Calculated properties

a learned potential, harmonic, on a structure that the potential relaxed and DFT didn't gives Ag2Lu2CaS5 in C2/m, no. 12 a lowest optical phonon at Γ (negative if imaginary) by a learned potential of 33 cm⁻¹, a highest phonon at Γ without the LO shift by a learned potential of 343 cm⁻¹, a lowest phonon among the waves that double the cell (negative if imaginary) by a learned potential of 24 cm⁻¹, a most imaginary phonon (negative, or 0 if there is none) by a learned potential of 0 cm⁻¹, a top of the phonon spectrum by a learned potential of 365 cm⁻¹ and a mean phonon frequency by a learned potential of 166 cm⁻¹.

a learned potential, harmonic, on a structure that the potential relaxed and DFT didn't predicts that ordered Na0.5Li0.5AlSe2 in I-4, no. 82 has a lowest optical phonon at Γ (negative if imaginary) by a learned potential of 69 cm⁻¹, a highest phonon at Γ without the LO shift by a learned potential of 387 cm⁻¹, a lowest phonon among the waves that double the cell (negative if imaginary) by a learned potential of 29 cm⁻¹, a most imaginary phonon (negative, or 0 if there is none) by a learned potential of 0 cm⁻¹, a top of the phonon spectrum by a learned potential of 430 cm⁻¹ and a mean phonon frequency by a learned potential of 206 cm⁻¹.

PET-MAD, harmonic (on a structure that the potential relaxed and DFT didn't) predicts that Cs2RbIrCl6 in Cmmm (element: Rb) has a lowest optical phonon at Γ (negative if imaginary) by a learned potential of -55 cm⁻¹, a highest phonon at Γ without the LO shift by a learned potential of 340 cm⁻¹, a lowest phonon among the waves that double the cell (negative if imaginary) by a learned potential of -55 cm⁻¹, a most imaginary phonon (negative, or 0 if there is none) by a learned potential of -55 cm⁻¹ and a top of the phonon spectrum by a learned potential of 341 cm⁻¹.

a learned potential, harmonic, on a structure that the potential relaxed and DFT didn't predicts that Rb3Na2Lu5O10 in P-1 (element: Na) has a lowest optical phonon at Γ (negative if imaginary) by a learned potential of 45 cm⁻¹, a highest phonon at Γ without the LO shift by a learned potential of 523 cm⁻¹, a lowest phonon among the waves that double the cell (negative if imaginary) by a learned potential of -19 cm⁻¹, a most imaginary phonon (negative, or 0 if there is none) by a learned potential of -19 cm⁻¹ and a top of the phonon spectrum by a learned potential of 548 cm⁻¹.

PET-MAD, harmonic, on a structure that the potential relaxed and DFT didn't gives HfBaCl6 in P63/m, no. 176 a lowest optical phonon at Γ (negative if imaginary) by a learned potential of 31 cm⁻¹, a highest phonon at Γ without the LO shift by a learned potential of 337 cm⁻¹, a lowest phonon among the waves that double the cell (negative if imaginary) by a learned potential of 16 cm⁻¹, a most imaginary phonon (negative, or 0 if there is none) by a learned potential of 0 cm⁻¹, a top of the phonon spectrum by a learned potential of 339 cm⁻¹ and a mean phonon frequency by a learned potential of 146 cm⁻¹.

a learned potential, harmonic, on a structure that the potential relaxed and DFT didn't gives VCu2LiO4 in Pmn21, no. 31 a lowest optical phonon at Γ (negative if imaginary) by a learned potential of 45 cm⁻¹, a highest phonon at Γ without the LO shift by a learned potential of 779 cm⁻¹, a lowest phonon among the waves that double the cell (negative if imaginary) by a learned potential of 35 cm⁻¹, a most imaginary phonon (negative, or 0 if there is none) by a learned potential of 0 cm⁻¹, a top of the phonon spectrum by a learned potential of 836 cm⁻¹ and a mean phonon frequency by a learned potential of 333 cm⁻¹.

a learned potential, harmonic, on a structure that the potential relaxed and DFT didn't gives Co2O2(SO4)·3H2O in C2/c, no. 15 a lowest optical phonon at Γ (negative if imaginary) by a learned potential of -72 cm⁻¹, a highest phonon at Γ without the LO shift by a learned potential of 3769 cm⁻¹, a lowest phonon among the waves that double the cell (negative if imaginary) by a learned potential of -65 cm⁻¹, a most imaginary phonon (negative, or 0 if there is none) by a learned potential of -72 cm⁻¹ and a top of the phonon spectrum by a learned potential of 3774 cm⁻¹.

PET-OMat, harmonic (on a structure that the potential relaxed and DFT didn't) predicts that Fe2O2F in C2/c, no. 15 has a lowest optical phonon at Γ (negative if imaginary) by a learned potential of -2091 cm⁻¹, a highest phonon at Γ without the LO shift by a learned potential of 563 cm⁻¹, a lowest phonon among the waves that double the cell (negative if imaginary) by a learned potential of -1813 cm⁻¹, a most imaginary phonon (negative, or 0 if there is none) by a learned potential of -2091 cm⁻¹ and a top of the phonon spectrum by a learned potential of 686 cm⁻¹.

PET-MAD, harmonic (on a structure that the potential relaxed and DFT didn't) predicts that Zn3Cs2N2S in Cc, no. 9 has a lowest optical phonon at Γ (negative if imaginary) by a learned potential of 29 cm⁻¹, a highest phonon at Γ without the LO shift by a learned potential of 688 cm⁻¹, a lowest phonon among the waves that double the cell (negative if imaginary) by a learned potential of 15 cm⁻¹, a most imaginary phonon (negative, or 0 if there is none) by a learned potential of 0 cm⁻¹, a top of the phonon spectrum by a learned potential of 691 cm⁻¹ and a mean phonon frequency by a learned potential of 222 cm⁻¹.

PET-MAD, harmonic (on a structure that the potential relaxed and DFT didn't) predicts that BaLi2Cl4 in I-42m, no. 121 has a lowest optical phonon at Γ (negative if imaginary) by a learned potential of 90 cm⁻¹, a highest phonon at Γ without the LO shift by a learned potential of 291 cm⁻¹, a lowest phonon among the waves that double the cell (negative if imaginary) by a learned potential of 42 cm⁻¹, a most imaginary phonon (negative, or 0 if there is none) by a learned potential of 0 cm⁻¹, a top of the phonon spectrum by a learned potential of 350 cm⁻¹ and a mean phonon frequency by a learned potential of 162 cm⁻¹.

a learned potential, harmonic, on a structure that the potential relaxed and DFT didn't gives BiBaTeS2 in C2, no. 5 a lowest optical phonon at Γ (negative if imaginary) by a learned potential of 22 cm⁻¹, a highest phonon at Γ without the LO shift by a learned potential of 422 cm⁻¹, a lowest phonon among the waves that double the cell (negative if imaginary) by a learned potential of 10 cm⁻¹, a most imaginary phonon (negative, or 0 if there is none) by a learned potential of 0 cm⁻¹, a top of the phonon spectrum by a learned potential of 431 cm⁻¹ and a mean phonon frequency by a learned potential of 132 cm⁻¹.

PET-MAD, harmonic (on a structure that the potential relaxed and DFT didn't) gives Ni2BaGe2 in C2/m, no. 12 a lowest optical phonon at Γ (negative if imaginary) by a learned potential of 63 cm⁻¹, a highest phonon at Γ without the LO shift by a learned potential of 293 cm⁻¹, a lowest phonon among the waves that double the cell (negative if imaginary) by a learned potential of 40 cm⁻¹, a most imaginary phonon (negative, or 0 if there is none) by a learned potential of 0 cm⁻¹, a top of the phonon spectrum by a learned potential of 294 cm⁻¹ and a mean phonon frequency by a learned potential of 157 cm⁻¹.